Computed values

H interstitial in amorphous In-Hf-O (In:Hf = 5:1), sample-averaged / HISS (remark: a learned potential made the glass; the activation energy is too high, to judge by measurements on In-Ga-Zn oxides) / activation energy for long-range migration out of the deepest trap site, charge +1: 1.49 eV
H interstitial in amorphous In-Sn-Zn-O (In:Sn:Zn = 4:1:1), 150-atom supercell, sample 4 / hybrid DFT (HSE06) (remark: a learned potential made the glass; the activation energy is too high, to judge by measurements on In-Ga-Zn oxides) / activation energy for long-range migration out of the deepest trap site, charge +1: 1.25 eV